When neutral antisite Al on the Ga sublattice in GaAl$_3$P$_2$As$_2$ in P$\bar{4}$m2, tetragonal (supercell size: 32 atoms, reference: pure elements) is calculated with r2SCAN, the defect formation enthalpy ΔH$_f$ is -0.5 eV.